Simulation summary

HgI2(20-21) surface (P-3m1) by r2SCAN+rVV10 (remark: perhaps lowered by a distortion) → surface energy σ 0.21 J/m2
InCr2W2O3F9(11-26) surface (R32) by DFT (r2SCAN) (remark: may be polar) → surface energy σ 0.77 J/m2
Co9Si4B2(321) surface (I-42m) by DFT (r2SCAN) → surface energy σ 2.45 J/m2
LiMn3AlO8(01-15) surface (R-3m) by DFT (r2SCAN) (remark: perhaps lowered by a distortion) → surface energy σ 1.49 J/m2
Cr3TeSe2(10-10) surface (P63/mmc) by r2SCAN+rVV10 → surface energy σ 0.65 J/m2
Y2Mn3Ga (R-3m), (0001) surface by DFT (r2SCAN) → surface energy σ 1.35 J/m2
Co9Si(11-20) surface (R-3m) by DFT (r2SCAN) → surface energy σ 2.31 J/m2
NiTi3N4 (P21/m), (101) surface by DFT (r2SCAN) → surface energy σ 1.26 J/m2